formula	space group	case	method	remark	result
2,2,6,6-tetramethyl-3,5-heptanedione (enol) adsorbed on Si(100)-(2×1), with one H on each dimer atom	-	coverage 0.42 per nm², intact	r²SCAN+rVV10	at best metastable, as a reacted form is lower in r2SCAN+rVV10	total Bader charge summed over the adsorbate atoms, net of nuclear charge -0.01 e; VL shift upon adsorption -0.19 eV
Os	P63/mmc	free-standing 0.65 nm thick (0001) film, 3 atomic layers, 300 K, current along [1-100]	DFT (r2SCAN)	not checked against measurements	width-normalized ballistic conductance at ΔEF = -0.2 eV 10.1 G₀/nm; width-normalized ballistic conductance at ΔEF = -0.1 eV 11.7 G₀/nm; width-normalized ballistic conductance at ΔEF = +0.1 eV 12.3 G₀/nm; width-normalized ballistic conductance at ΔEF = +0.2 eV 12.4 G₀/nm
molybdenite (MoS2)	P63/mmc	chlorine at the sulfur position, at the chemical-potential limit giving the lowest formation energy, Δμ(Cl) = -1.92 eV, Δμ(S) = -1.49 eV (elemental references)	r²SCAN+rVV10 with HSE06 band edges	not checked against measurements	energy of formation for net charge +1 with the electron chemical potential at the VBM 0.46 eV; energy of formation for net charge 0 with the electron chemical potential at the VBM 1.45 eV; energy of formation for net charge -1 with the electron chemical potential at the VBM 2.87 eV; formation energy with the Fermi level at midgap 1.20 eV
a single Ir adatom on Mo(110) under 3% of biaxial tension	-	-	RPBE	not checked against measurements	hopping barrier along the easiest diffusion direction 0.690 eV
amorphous indium gallium zinc oxide with an atomic ratio of In:Ga:Zn = 2:1:1	-	O atom (bonded to 2 In, 1 Ga and 1 Zn at 1.82 to 2.26 Å), pristine structure from quench run 4	LAK on r²SCAN geometries	such values missed their lab check; a learned potential made the glass	¹⁷O C_Q 4.36 MHz
bare Ru(0001)	-	C atom (bonded to H, O and C, and to Ru of the surface) of intact adsorbed benzaldehyde, coverage 0.99 per nm²	r²SCAN ΔSCF on r²SCAN+rVV10 geometries	its lab check passed, but had no case like this	EB(C 1s) (EF = 0, calibrated to one experimental line) 285.04 eV
the gas-phase dissociative ionization e⁻ + LiCl → Li⁺ + Cl + 2 e⁻	-	-	r²SCAN-D4//ωB97X-D3(BJ)	not checked against measurements	thermochemical onset at 0 K 10.12 eV
alpha-Si3N4	P31c	H on N's site, on the 2a site with 3 Si neighbours at a mean 1.73 Å	G0W0 from r²SCAN + r²SCAN relaxation energies	the host's gap may be too narrow; not converged with the cell's size; not checked against measurements	ε(0/2+) − Ev 1.92 eV